Calculated properties

* monoclinic BeSiAsP in Cc: HSE06 heat of formation -0.4 eV/atom
* Sr2CaWO6 in P21/c: r2SCAN heat of formation -3.1 eV/atom